cubic NbRhCu4 (space group F-43m) was studied in hybrid DFT (HSE06), where its calculated bandgap equals 0.00 eV.